Simulation summary

* Rh(SiH3)(CO)2(g) dissociating to Rh(CO)2(g) and SiH3(g): ωB97M-V//ωB97X-D3(BJ) (remark: not checked against measurements) bond dissociation energy at 0 K 2.92 eV
* gas-phase fragmentation of Mo(PH3) into atomic molybdenum and PH3: PBE0-D3(BJ)//ωB97X-D3(BJ) (remark: not checked against measurements; a species has a lower, rearranged form) bond dissociation energy at 0 K 0.22 eV